Simulation summary

- LiPt₂Cu₃ [Pmmm]: r²SCAN density 12.69 g/cm³, energy above the convex hull of competing phases 56 meV atom⁻¹, cohesive energy 4.37 eV/atom, total density of states (TDOS) at EF 0.33 per eV per atom
- Y₂InN [Cmcm]: r²SCAN shear modulus 65 GPa, elastic modulus 157 GPa